DFT results

Ru2PtCuAl2 [C2] | r2SCAN | average distance from the Ru site to its 12 nearest neighbors 2.689 Å